rock-salt stannous sulfide [Fm$\bar{3}$m] | SevenNet-0 (machine-learned potential) | highest zone-centre vibration of the computed cell: 241.7 cm⁻¹
cadmium monoxide, two-dimensional (2D) nanosheet, biaxial in-plane strain ε = +1.2% | DFT (LDA) | highest zone-centre vibration of the computed cell: 464.9 cm⁻¹